Formula  Symmetry  Method  Remark  Lowest zone-center optical phonon frequency (negative if imaginary) [1/cm]
Ti4Co5Cu  P4/mmm  PET-OMat-S (machine-learned potential)  -  69.83
AlGa2Ni4Y  R-3m, No. 166  r2SCAN  -  89.99
PtIr2Ti3  P4/mmm, No. 123  SevenNet-l3i5 (machine-learned potential)  -  57.75
SrHOI  P63mc, No. 186  MACE-MPA-0 (machine-learned potential)  -  25.32
RaCd2As2  P-3m1  PET-MAD-S 1.6 (machine-learned potential)  -  38.28
Al2Ga3N2As3  R3m, No. 160  PET-OMAD-S (machine-learned potential)  -  43.01
ordered GaP0.6Sb0.4  Imm2, No. 44  PBEsol  -  45.77
Sc4TiN4  I4/m  PET-OMat-S (machine-learned potential)  -  226.3
Ni7Ti5  P-3m1, No. 164  PBEsol  -  83.73
Pt4Mo5  I4/mmm, No. 139  PBEsol  -  103.0
SrMg5In2  Immm  PET-OMat-S (machine-learned potential)  doubtful: it relaxed to a cell whose proportions differ from the given one's by over 8%  55.57
SrLaGe4  I-4m2  PBEsol  -  39.91